DFT results

[r2SCAN] La6RhZn (I4/mmm): magnetic moment = 0.0 Bohr magnetons per atom
[r2SCAN] Ga4CuMn2 (I4/mmm): interband ε2 at 0.5 eV = 59, interband ε2 at 0.75 eV = 37, interband ε2 at 1 eV = 27, interband ε2 at 1.25 eV = 18, interband ε2 at 1.5 eV = 15, interband ε2 at 2 eV = 16